Simulation summary

When the reaction [C2H3O2]* + HfI4 → I* + [C2H3O2]HfI3* at a full inhibitor layer of acetic acid (bound by AcOH → C2H3O2* + ½ H2; 6.7 per nm²), less one molecule per cell, on bare Cu(111) slab (1.48 nm² cell, gas at 10 Pa) is calculated with transition-state theory on r²SCAN+rVV10 (remark: not checked against measurements; from a constrained structure, not a true saddle; the top may be a constrained point on the way into the layer; with estimated vibrations), the log10 A (s⁻¹), reaction from the adsorbed state, 250 °C is 13.1 and the log10 of the surface reaction rate constant relative to the adsorbed state, k in s⁻¹, T = 250 °C is 7.8.

We ran transition-state theory on HSE06-D3(BJ)//r²SCAN+rVV10 on the reaction O-H* + CoCp(CO)2 → O-Co(CO)2* + CpH (CoCp(CO)2 = dicarbonyl(cyclopentadienyl)cobalt) at a full inhibitor layer of (dimethylamino)trimethylsilane (bound by SiMe3(NMe2) + H* → SiC3H9* + C2H7N; 2.8 per nm²), less one molecule per cell, on amorphous SiO2 with 4.1×10¹⁴ OH/cm² (1.45 nm² cell, gas at 10 Pa) (remark: not checked against measurements; one patch of a glass that a learned potential made; the slab has a lower form; with estimated vibrations) and found that its log10 of the surface reaction rate constant relative to the adsorbed state, k in s⁻¹, T = 250 °C is -10.3.

When the reaction O-H* + Y(MeCp)3 → O-Y(MeCp)2* + MeCpH (Y(MeCp)3 = tris(methylcyclopentadienyl)yttrium) at a full inhibitor layer of aniline (bound by aniline + OH* → C6H6N* + H2O; 4.2 per nm²), less one molecule per cell, on amorphous HfO2 with 6.7×10¹⁴ OH/cm² (1.19 nm² cell) is calculated with r²SCAN+rVV10 (remark: not checked against measurements; a surface atom is drawn up, over an unknown barrier; an unconfirmed saddle; one patch of a glass that a learned potential made), the ΔE‡ relative to the separated reactants is 1.53 eV, the ETS − EIS, with the adsorbed state as initial state (IS) is 2.52 eV and the ΔETS, inhibited minus uninhibited surface, each at its best site is 2.51 eV.

When the reaction Co(CO)3(NO) → O* + C3CoNO3* on bare TiN(100) (1.16 nm² cell) is calculated with RPBE//r²SCAN+rVV10 (remark: r2SCAN+rVV10 missed its lab check on barriers; its electronic state is in doubt; other bonds change too), the ΔE‡ relative to the separated reactants is 0.33 eV.

When the reaction N-H* + Ir(acac)3 → N-Ir(acac)2* + Hacac (Ir(acac)3 = tris(acetylacetonato)iridium) on a-Si3N4 with 4.3 NH2/nm² and 4.3 NH/nm² (2.33 nm² cell, gas at 10 Pa) is calculated with transition-state theory on rev-vdW-DF2//r²SCAN+rVV10 (remark: this method missed its lab check on sticking probabilities; its edge-sharing tetrahedra may be unusually reactive; one patch of a glass that a learned potential made; the slab has a lower form), the Arrhenius activation energy referenced to the adsorbed state at 250 °C is 1.69 eV, the log10 of the surface reaction rate constant relative to the adsorbed state, k in s⁻¹, T = 250 °C is -4.2, the log10 of the reverse rate constant in s⁻¹ at 250 °C is 4.8 and the log10 of the reactive uptake coefficient at 250 °C is -15.9.

We ran transition-state theory on optB88-vdW//r²SCAN+rVV10 on HfCl4 adsorbed on a full inhibitor layer of butylsilane (bound by SiH3(nBu) → SiC4H10* + H2; 6.3 per nm²), less one molecule per cell, on bare Ru(0001) (1.57 nm² cell, gas at 10 Pa) (remark: not checked against measurements; the reference layer relaxed to a lower form; with estimated vibrations) and found that its log10(θ) at adsorption-desorption equilibrium for the intact molecule, 250 °C, reactions ignored is -8.4.

When the reaction WF6 → WF5* + F* at a full inhibitor layer of bis(dimethylamino)dimethylsilane (bound by SiMe2(NMe2)2 + H* → SiC4H12N* + C2H7N; 1.8 per nm²) on amorphous Al2O3 with 7.2×10¹⁴ OH/cm² (1.11 nm² cell, gas at 10 Pa) is calculated with transition-state theory on rev-vdW-DF2//r²SCAN+rVV10 (remark: not checked against measurements; a product has no bond to the surface, and might desorb; a surface atom is drawn up, over an unknown barrier; from a constrained structure, not a true saddle; one patch of a glass that a learned potential made; other bonds change too; the slab has a lower form; the top may be a constrained point on the way into the layer; with estimated vibrations), the log10 of the net rate per site in s⁻¹ at 250 °C, for this reaction in the absence of competing ones is -1.5 and the log10 of the net rate per site in s⁻¹ at 400 °C, for this reaction in the absence of competing ones is -1.4.

We ran transition-state theory on r²SCAN+rVV10 on tris(tert-butoxy)(hydroxy)silane adsorbed on a full inhibitor layer of (dimethylamino)trimethylsilane (bound by SiMe3(NMe2) → SiC5H14N* + ½ H2; 2.0 per nm²) on bare W(110) slab (1.48 nm² cell, gas at 10 Pa) (remark: not checked against measurements; with estimated vibrations) and found that its log10(θ) at adsorption-desorption equilibrium for the intact molecule, 250 °C, reactions ignored is -8.4.

When the reaction [C5H14NSi]* + Si(OH)(OtBu)3 → OH* + [C5H14NSi]Si(OtBu)3* (Si(OH)(OtBu)3 = tris(tert-butoxy)(hydroxy)silane) at a full inhibitor layer of (dimethylamino)trimethylsilane (bound by SiMe3(NMe2) → SiC5H14N* + ½ H2; 2.0 per nm²) on bare Mo(110) slab (1.54 nm² cell, gas at 10 Pa) is calculated with transition-state theory on r²SCAN+rVV10 (remark: not checked against measurements; from a constrained structure, not a true saddle; the final products' energy is unknown; with estimated vibrations), the log10 of the net rate per site in s⁻¹ at 150 °C, for this reaction in the absence of competing ones is -39.3, the log10 of the net rate per site in s⁻¹ at 250 °C, for this reaction in the absence of competing ones is -32.5 and the log10 of the net rate per site in s⁻¹ at 350 °C, for this reaction in the absence of competing ones is -27.8.

When tetrakis(dimethylamido)molybdenum adsorbed on disordered RuO2 layer on Ru(0001), with 3.8 OH per nm² (a model of ruthenium's native oxide) (1.57 nm² cell, gas at 10 Pa) is calculated with transition-state theory on optB88-vdW//r²SCAN+rVV10 (remark: not checked against measurements; includes a change of the surface's moments; includes a rearrangement of the surface; its electronic state is in doubt; one patch of a glass that a learned potential made), the log10(θ) at adsorption-desorption equilibrium for the intact molecule, 250 °C, reactions ignored is 0.0.

We ran transition-state theory on HSE06-D3(BJ)//r²SCAN+rVV10 on the reaction Zr(NMe2)4 → Zr(NMe2)3* + NMe2* (Zr(NMe2)4 = tetrakis(dimethylamido)zirconium) at a full inhibitor layer of butanethiol (bound by BuSH + OH* → C4H9S* + H2O; 3.0 per nm²), less one molecule per cell, on hydroxylated monoclinic ZrO2(-111) with 4.5 bridging OH nm⁻² (1.33 nm² cell, gas at 10 Pa) (remark: not checked against measurements; a lower path may exist; from a constrained structure, not a true saddle; in the adsorbed product the ligand only bridges to the surface; the product can fall back, so it assumes a further step that takes 1 s; the rate leaves out the wait in a deeper state, so may be far too fast; the top may be a constrained point on the way into the layer; the top of the way in, as none of the reaction's own was located; with estimated vibrations) and found that its log10 of the net rate per site in s⁻¹ at 150 °C, for this reaction in the absence of competing ones is 2.8, its log10 of the net rate per site in s⁻¹ at 250 °C, for this reaction in the absence of competing ones is -1.7 and its log10 of the net rate per site in s⁻¹ at 350 °C, for this reaction in the absence of competing ones is -4.8.